TlI3 (R-3m) was studied in r²SCAN+rVV10, where its formation energy per atom equals -0.3 eV per atom.
F<sub>7</sub>Li<sub>3</sub>OV<sub>2</sub> (Cm, No. 8) was studied in r²SCAN+U, where its theoretical E<sub>g</sub> equals 1.7 eV.
KNbO<sub>2</sub> (P6<sub>3</sub>/mmc, No. 194) was studied in r2SCAN, where its electron band mass equals 0.73 m_e.
Within PBEsol with the coupling to phonons, Zr2Nb5Zn (P4/mmm) is found to have a Sommerfeld coefficient of 43.66 mJ/(mol K²).